Simulation summary

crystal & symmetry & system & method & remark & result \\
\hline
Ca$_4$Sb$_2$Te & I-42d & - & HSE06 + spin-orbit coupling & - & undoped conductivity over relaxation time (a, 900 K) 0.00040 ×10¹⁸ per Ω m s; undoped conductivity over relaxation time (c, 900 K) 0.00034 ×10¹⁸ per Ω m s \\
Sr$_2$MnSbO$_6$ & I4/m & - & HSE & - & electronic permittivity 4.28; refractive index 2.07; birefringence 0.075; reflectance below the gap 0.121; electronic polarisability 15.6 Å³ per formula unit \\
InNbF6 & Fm-3m & - & r²SCAN & has imaginary modes; without LO-TO splitting & highest zone-center phonon 667 cm⁻¹ \\
SnS$_2$ (tin sulfide) & R-3m & at 300 K & r²SCAN+rVV10 & - & median speed (heat carriers along the best direction) 2.7 km/s; median lifetime (heat carriers along the best direction) 15 ps \\